1. CF on the (101) face of low-cristobalite SiO₂ bearing 4.9 single silanol groups per nm², coverage 0.61 per nm², reacted: CHOF (with OH from the surface, on Si): RPBE-D3//r2SCAN+rVV10 (remark: the same calculation in r2SCAN+rVV10 missed its lab check; other products may be lower) reactive adsorption energy relative to the gas-phase molecule (negative = exothermic) -1.89 eV
2. SiF₂ on the Si(100)-(2×1):Cl surface, one Cl on every dimer atom, coverage 0.85 per nm², reacted: SiF2Cl (with Cl from the surface, on Si): rev-vdW-DF2//r2SCAN+rVV10 (remark: not checked against measurements; other products may be lower) reactive adsorption energy relative to the gas-phase molecule (negative = exothermic) -1.49 eV